First-principles data

the reaction CH3C(O)CHCHC(CC)CC* → CH2C(O)CHCHC(CC)CC* + H* on Ru(10-11) was studied in optB88-vdW//rev-vdW-DF2 (remark: the same calculation in rev-vdW-DF2 missed its lab check; the barrier may be far too high, as the path may not begin at the reactant's lowest pose), where its activation barrier from the adsorbed reactant equals 0.68 eV.